Task: estimate the RPBE//rev-vdW-DF2 result for SiBrCl_ads → SiBr_ads + Cl_ads on silicon-terminated TaSi2(10-12) (remark: not checked against measurements).
Answer: ΔrE for separately adsorbed species -0.56 eV

Q: What does LAK + Boltzmann transport with a constant mean free path give for Zn2Ta (P63/mmc) (after r2SCAN structural relaxation) (remark: not checked against measurements)?
A: The transverse orbital magnetoresistance ratio averaged over three axes for field times mean free path of 100 T nm is 1.3 %, the transverse orbital magnetoresistance ratio averaged over three axes for field times mean free path of 1000 T nm is 51 %, the longitudinal orbital magnetoresistance Δρ/ρ at Bℓ = 100 T nm, averaged over three axes is 0.54 % and the longitudinal orbital magnetoresistance Δρ/ρ at Bℓ = 1000 T nm, averaged over three axes is 12 %.

Task: estimate the r2SCAN+rVV10 result for the reaction SiH2(NEt2)2 → SiH(NEt2)2* + H* (SiH2(NEt2)2 = bis(diethylamino)silane) at a full inhibitor layer of aniline (bound by aniline → C6H6N* + ½ H2; 2.6 per nm²) on bare Mo(110) (1.54 nm² cell) (remark: not checked against measurements; a product has no bond to the surface, and might desorb).
Answer: reaction energy with the products still adsorbed, referenced to the separated reactants 0.60 eV

Q: What does r2SCAN+rVV10 give for w-ZnO with 4.17% Si and 4.17% compensating vacancies on the cation sublattice (stress-free, Zn44Si2O48 SQS supercell, one configuration)?
A: The average QTAIM atomic charge of Zn is 1.29 e, the average QTAIM atomic charge of Si is 3.30 e and the average QTAIM atomic charge of O is -1.32 e.

Task: estimate the ωB97M-V//PBE0-D3(BJ) result for the gas-phase reaction Hf(NHMe)(NMe2)3 → HfH(NMe2)3 + HN=CH2 (remark: not checked against measurements).
Answer: reaction enthalpy at 298 K 195.0 kJ mol⁻¹, ΔG (298 K, 1 bar) 152 kJ mol⁻¹, ΔG (500 K, 1 bar) 121 kJ mol⁻¹ and ΔG (700 K, 1 bar) 90 kJ mol⁻¹

Q: What does DD-r2SCAN give for Pd at a substitutional site (PdSi) in diamond cubic Si (Fd-3m) (ground-state configuration in each charge state) (remark: the spin is unsure)?
A: The minimum principal component of the elastic dipole tensor for q = 0 (positive = expansive) is -6.3 eV, the second-largest principal component of the elastic dipole tensor for charge state 0 (positive if the defect expands the lattice) is -6.1 eV and the P1 in the 0 charge state (elastic dipole principal values ordered P1 ≥ P2 ≥ P3, positive for dilatation of the crystal) is 8.6 eV.

Task: estimate the ωB97M-V//ωB97X-D3(BJ) result for gaseous CHF2CFCHF2 (remark: not checked against measurements).
Answer: adiabatic ionization energy 9.30 eV

Task: estimate the r2SCAN+rVV10//rev-vdW-DF2 result for CH3CH(CH3)NCHCH3_ads → CH3CH(CH3)NCCH3_ads + H_ads on aluminum-terminated theta-phase CuAl2(001) (remark: the same calculation in rev-vdW-DF2 missed its lab check).
Answer: transition-state energy relative to the adsorbed reactant 1.16 eV and apparent activation energy relative to the gas-phase reactant -1.23 eV

Task: estimate the rev-vdW-DF2 with HSE06 band edges result for a Si dopant on an In site (SiIn) in bixbyite In2O3 (Ia-3) (Wyckoff 8a site with 6 O neighbours, mean distance 2.18 Å, chemical potentials set to the elemental phases) (remark: not checked against measurements).
Answer: E_form (EF at midgap) -3.43 eV and equilibrium charge state for a mid-gap Fermi level 1 e

Task: estimate the HSE06 on r2SCAN geometries result for a Ga atom (bonded to 4 O; 3.41 Å from the defect) at an O vacancy holding one H (charge +1; as H on metal; the missing O was bonded to 3 In and 1 Ga; nearest metals Ga at 1.9 Å, In at 2.2 Å, In at 2.4 Å, In at 2.5 Å and Ga at 3.4 Å) in amorphous phase of In-Ga-Zn-O with 2:1:2 cation stoichiometry (remark: such values missed their lab check; a learned potential made the glass).
Answer: C_Q(⁷¹Ga) -23.0 MHz

Task: estimate the LDA result for (In, P) co-doped rutile TiO2 with 1 In and 1 P on Ti sites in 8 formula units (space group Cm, lowest-energy configuration sampled, fully relaxed at zero pressure, a ≤ b in the parent rutile frame) (remark: the same calculation in r2SCAN+rVV10 missed its lab check; the cell is polar, so this may be a frozen ferroelectric's response; undoped rutile TiO2 comes out much too soft).
Answer: soft-mode frequency ωs in the a direction 63 cm^-1, soft-mode frequency (E ∥ b) 63 cm^-1, soft-mode frequency along the c axis 136 cm^-1, soft-mode share of the a-axis lattice permittivity 0.44, ratio of the soft-mode dielectric strength to the ionic permittivity along b 0.44 and fraction of the c-axis ionic permittivity due to the soft mode 0.38

Q: What does LDA give for layered hexagonal (held flat) GaN with Sc on 16.7% of the cation sites (clamped to the wurtzite phase's (0001) plane at -2% biaxial strain, one quasi-random Ga40Sc8N48 cell) (remark: not checked against measurements)?
A: The lattice parameter a is 3.144 angstrom and the lattice constant c is 5.253 angstrom.

Q: What does r2SCAN on r2SCAN+rVV10 geometries give for the reaction Si-O + H2O → Si-OH + H-O of one molecule with one Si-O bond in a-La2Si2O7 (averaged over 3 representative bonds) (remark: barely checked against measurements; a learned potential made the glass; probably about 0.2 eV too low, to judge by coupled cluster on molecules; the search is unsure in glasses with a metal; at some sites the attacked bond doesn't fully break; a higher saddle may lie on the way; at some sites a higher saddle may lie on the way)?
A: The ETS (vs. free gas + empty glass) is 1.31 eV.

Task: estimate the r2SCAN+rVV10 result for the etch step (*NH)2(*O)Si(OH) + HF(g) → (*NH)2(*O)SiF + H2O(g) (HF replacing OH) on NH2/OH/NH-terminated a-Si2N2O (1.7, 3.4 and 3.4 groups/nm², respectively) (1.18 nm² slab cell, reaction at the Si with starting bonds of 1.62 and 1.66 Å to O and 1.70 and 1.73 Å to N, of which the 1.62 Å one is cleaved) (remark: one patch of a glass that a learned potential made; one site of one small amorphous model; the surface is metastable, as it has a lower form).
Answer: E_HOMO − E_vac of the slab before reaction -5.58 eV and lowest unoccupied level of the slab relative to the vacuum level before reaction -1.14 eV

Q: What does r2SCAN-D4//ωB97X-D3(BJ) give for gaseous NSi2H6 (name: disilylaminyl radical) (remark: this method's mean absolute error is over its lab check's limit)?
A: The adiabatic EA is 2.85 eV.

Task: estimate the HSE06 + Boltzmann transport with a constant mean free path result for MgIr3Si7 (R-3c) (r2SCAN structure) (remark: the same calculation in r2SCAN missed its lab check).
Answer: apparent carrier conc. n_Hall at 295 K (from magnitude of avg. RH) 0.845 ×10²² cm⁻³ and Hall mobility per nm of mean free path at 295 K 2.73 cm2/V·s

Task: estimate the r2SCAN+rVV10 result for methoxo(methyl)bis(methylcyclopentadienyl)hafnium adsorbed on Ru (0001), bare (supercell area of 1.01 nm²) (remark: crowded by its periodic images; the adsorbed molecule has a nearly broken bond).
Answer: energy of molecular adsorption, with negative values meaning bound -2.46 eV

Task: estimate the scalar-relativistic LDA result for an isolated pair of neutral K and Y atoms (lowest electronic state found, relative to the separate atoms) (remark: not checked against measurements).
Answer: interaction potential at an internuclear distance of 0.6 Å 780.3 eV, interaction potential at an internuclear distance of 0.7 Å 488.5 eV, interaction potential at an internuclear distance of 0.8 Å 315.1 eV, interaction potential at an internuclear distance of 0.9 Å 204.9 eV, interaction potential at an internuclear distance of 1 Å 135.0 eV and interaction potential at an internuclear distance of 1.1 Å 91.77 eV

Task: estimate the r²SCAN result for bulk InP (F-43m) in which 3.12% of the phosphorus sites are occupied by silicon (impurity density 6.1×10²⁰ cm⁻³) (neutral dopants in a periodic supercell, lattice constants fixed at the undoped r2SCAN+rVV10 values, without SOC) (remark: not checked against measurements).
Answer: Fermi energy below the valence band edge for jellium doping of the pure host to the same hole density 0.175 eV

Task: estimate the LDA result for wurtzite GaN alloyed with In at 16.7% of the cation sites ((0001) film, equibiaxial strain +2%, one SQS realization, cell contents Ga40In8N48) (remark: the same calculation in r2SCAN+rVV10 missed its lab check).
Answer: high-frequency dielectric constant perpendicular to the c axis 6.27 and ε∞ (E ∥ c) 6.31

Task: estimate the LAK on r2SCAN geometries result for an In atom (bonded to 7 O at 2.08 to 2.60 Å) in amorphous phase of In-Ga-Zn-O with 1:2:1 cation stoichiometry (sample 2, generated by quenching, no defect introduced) (remark: such values missed their lab check, which had only other elements; a learned potential made the glass).
Answer: indium-115 quadrupolar coupling C_Q 174 MHz

Q: What does transition-state theory on optB88-vdW//r2SCAN+rVV10 give for the reaction N-H* + Ru(EtCp)(NC4H4) → N-Ru(NC4H4)* + EtCpH (Ru(EtCp)(NC4H4) = (ethylcyclopentadienyl)(pyrrolyl)ruthenium) on AlN(0001) with 3/4 ML NH2 and 1/4 ML NH3 on the top-layer Al atoms (10 Pa gas pressure, 1.00 nm² cell) (remark: r2SCAN+rVV10 missed its lab check on sticking probabilities; a higher saddle may lie on the way; a lower path may exist; crowded by its periodic images; the polar slab has an unscreened field; with estimated vibrations)?
A: The lg(k/s⁻¹) for the reaction starting from the adsorbed state, 250 °C is -9.5.

Task: estimate the r2SCAN+rVV10 with HSE06 band edges result for an Ag dopant on a W site (AgW) in 2H-WSe2 (remark: less sure for a partly filled d or f shell; a lower state may be missing).
Answer: (+/0) level relative to the valence band maximum 0.25 eV, (+/0) level's depth below the conduction band minimum 1.25 eV, (0/-) level relative to the valence band maximum 0.69 eV, (0/-) level's depth below the conduction band minimum 0.81 eV, (-/2-) level relative to the valence band maximum 1.13 eV and (-/2-) level's depth below the conduction band minimum 0.37 eV

Q: What does DD-PBE0 give for N on O's site in amorphous In-Zn oxide (In:Zn = 5:1) (at an O site originally bonded to Zn at 1.86 Å, Zn at 1.98 Å, In at 2.04 Å) (remark: a learned potential made the glass; not checked against measurements, and a related check on crystals missed; a single hole may be bound too weakly; one site in one model)?
A: The (+/0) level's depth below the conduction band minimum is 0.66 eV, the (0/-) level's depth below the conduction band minimum is -0.12 eV, the (+/0) level relative to the valence band maximum is 1.88 eV and the (0/-) level relative to the valence band maximum is 2.66 eV.

Q: What does r²SCAN give for Ir at an interstitial site (Ir_i) in quartz (SiO2) (P3221) (total magnetization (μB): 1 for q = +2, 2 for q = +1, metastable minimum for q = +1) (remark: a lower electronic state was found; such values missed their lab check)?
A: The lattice relaxation energy in charge state +2, starting from the relaxed structure of charge state +1 is 1.41 eV, the S (q = +2, from the q = +1 geometry) is 53, the effective vibrational quantum ħΩ at charge +2 along the generalized coordinate Q between charge states +2 and +1 is 22 meV, the lattice relaxation energy in charge state +1, starting from the relaxed structure of charge state +2 is 1.90 eV, the S (q = +1, from the q = +2 geometry) is 100 and the effective vibrational quantum ħΩ at charge +1 along the generalized coordinate Q between charge states +2 and +1 is 16 meV.

Task: estimate the harmonic transition-state theory on rev-vdW-DF2 result for SiBr3Cl* dissociation into SiBr2Cl* and Br* on the Si-terminated C49-TiSi2(021) surface (a < c < b) (remark: this method missed its lab check on barriers; DFT didn't follow the whole path).
Answer: log₁₀ of the forward rate constant kf (s⁻¹) at 200 °C 8.2, log₁₀ of the forward rate constant kf (s⁻¹) at 300 °C 9.0, log₁₀ of the forward rate constant kf (s⁻¹) at 400 °C 9.5, log10(k_rev/s⁻¹) at 300 °C, per site at unit coverages -3.1 and log10 of the probability of reaction per surface impingement from the gas at 300 °C -4.6

Q: What does HISS give for V_O defect in amorphous In-Ga-Zn oxide, In/Ga/Zn = 2/1/3 (over 27 sampled electron-trap-capable sites, EC − EF = 0 eV) (remark: a learned potential made the glass; not checked against measurements)?
A: The fraction of sites with thermodynamically stable charge state 0 is 56 % and the fraction of sites with thermodynamically stable charge state +2 is 44 %.

Q: What does HSE06 on r2SCAN geometries give for an O atom (bonded to 2 In and 1 Ga at 1.80 to 2.19 Å) in amorphous phase of In-Ga-Zn-O with 2:1:1 cation stoichiometry (sample 7, generated by quenching, no defect introduced) (remark: such values missed their lab check; a learned potential made the glass)?
A: The C_Q(¹⁷O) is 5.78 MHz.

Task: estimate the PBE0-D3(BJ)//ωB97X-D3(BJ) result for gaseous i-C3F7 (name: heptafluoroisopropyl radical) (remark: this method's mean absolute error is over its lab check's limit).
Answer: adiabatic EA 2.34 eV

Task: estimate the r²SCAN result for an O vacancy in the near-interface region of SiO2 on strained Si0.75Ge0.25(001) (matched to Si) (0.1 Å into the amorphous SiO2 from interface 1, total charge 0, reaction: Si-Si + HF → Si-F + H-Si) (remark: one path at one site in one model; not checked against measurements).
Answer: EIS − E(site⁰) − E(HF, gas) -0.13 eV, apparent reaction barrier measured from the isolated neutral site and gaseous HF 1.47 eV and final-state energy on the reaction path, measured from the unreacted neutral site and isolated HF -1.43 eV

Task: estimate the ωB97M-V/SMD//B3LYP-D4 result for the fourth transition state in the aqueous cleavage of the Si-N bond of Si(OSiH3)2(NH2)-NHSiH3 (a cluster model of silicon oxynitride) by acid hydrolysis with H3O⁺ (3 further explicit waters, etchant at 1 mol/L, associative path; at this point: Si-N breaks).
Answer: Wiberg bond order between the central Si and the leaving N 0.17, IAO atomic charge at the Si centre 1.89 e and intrinsic atomic orbital (IAO) charge of the departing nitrogen -0.98 e

Q: What does CCSD(T)//ωB97X-D3(BJ) give for the gas-phase dissociative electron attachment e⁻ + SeH(NEtMe) → Se(NEtMe)⁻ + H (remark: not checked against measurements)?
A: The thermochemical threshold Eth(0 K) is 1.22 eV.